Computed values

Q: What does r²SCAN give for Fe3Sb (P63/mmc)?
A: The μ0H_a (r2SCAN, self-consistent) is 2.4 T, the self-consistent r2SCAN magnetic hardness parameter is 0.85, the upper bound on (BH)_max from self-consistent r2SCAN is 539 kJ/m³ and the magnetization μ_0M (r2SCAN) is 1.65 T.

Task: estimate the r²SCAN result for Fe2IrBe (Imma).
Answer: μ0H_a (r2SCAN, self-consistent) 1.1 T, self-consistent r2SCAN magnetic hardness parameter 0.60, upper bound on (BH)_max from self-consistent r2SCAN 448 kJ/m³ and magnetization μ_0M (r2SCAN) 1.50 T

Task: estimate the r²SCAN result for Fe4C (Cmmm).
Answer: μ0H_a (r2SCAN, self-consistent) 0.5 T, self-consistent r2SCAN magnetic hardness parameter 0.32, upper bound on (BH)_max from self-consistent r2SCAN 613 kJ/m³ and magnetization μ_0M (r2SCAN) 2.15 T

Task: estimate the r²SCAN result for Fe5OsAl2 (Immm).
Answer: μ0H_a (r2SCAN, self-consistent) 2.0 T, self-consistent r2SCAN magnetic hardness parameter 0.82, upper bound on (BH)_max from self-consistent r2SCAN 448 kJ/m³ and magnetization μ_0M (r2SCAN) 1.50 T

Task: estimate the r²SCAN result for WFe2 (P63/mmc).
Answer: μ0H_a (r2SCAN, self-consistent) -7.3 T, self-consistent r2SCAN magnetic hardness parameter 0.00, upper bound on (BH)_max from self-consistent r2SCAN 0 kJ/m³ and magnetization μ_0M (r2SCAN) 1.56 T

Task: estimate the r²SCAN result for tricobalt boride (Co3B) (I-4).
Answer: μ0H_a (r2SCAN, self-consistent) 0.5 T, self-consistent r2SCAN magnetic hardness parameter 0.40, upper bound on (BH)_max from self-consistent r2SCAN 351 kJ/m³ and magnetization μ_0M (r2SCAN) 1.43 T

Q: What does r²SCAN give for Y2W2Fe3Co12 (R-3m)?
A: The μ0H_a (r2SCAN, self-consistent) is 2.4 T, the self-consistent r2SCAN magnetic hardness parameter is 1.00, the upper bound on (BH)_max from self-consistent r2SCAN is 275 kJ/m³ and the magnetization μ_0M (r2SCAN) is 1.18 T.

Task: estimate the r²SCAN result for Fe2NiPt (P4/mmm).
Answer: μ0H_a (r2SCAN, self-consistent) 4.1 T, self-consistent r2SCAN magnetic hardness parameter 1.12, upper bound on (BH)_max from self-consistent r2SCAN 540 kJ/m³ and magnetization μ_0M (r2SCAN) 1.65 T

Q: What does r²SCAN give for Fe5CoGaGe (P4/mmm)?
A: The μ0H_a (r2SCAN, self-consistent) is -0.2 T, the self-consistent r2SCAN magnetic hardness parameter is 0.00, the upper bound on (BH)_max from self-consistent r2SCAN is 0 kJ/m³ and the magnetization μ_0M (r2SCAN) is 1.77 T.

Task: estimate the r²SCAN result for MnFe4B2P (I4/mcm).
Answer: μ0H_a (r2SCAN, self-consistent) -0.3 T, self-consistent r2SCAN magnetic hardness parameter 0.00, upper bound on (BH)_max from self-consistent r2SCAN 0 kJ/m³ and magnetization μ_0M (r2SCAN) 1.68 T

Task: estimate the r²SCAN result for Hf3TaFe8 (P3m1).
Answer: μ0H_a (r2SCAN, self-consistent) -3.1 T, self-consistent r2SCAN magnetic hardness parameter 0.00, upper bound on (BH)_max from self-consistent r2SCAN 0 kJ/m³ and magnetization μ_0M (r2SCAN) 1.04 T

Q: What does r²SCAN give for ZrCo3 (R-3m)?
A: The μ0H_a (r2SCAN, self-consistent) is 3.8 T, the self-consistent r2SCAN magnetic hardness parameter is 1.55, the upper bound on (BH)_max from self-consistent r2SCAN is 129 kJ/m³ and the magnetization μ_0M (r2SCAN) is 0.80 T.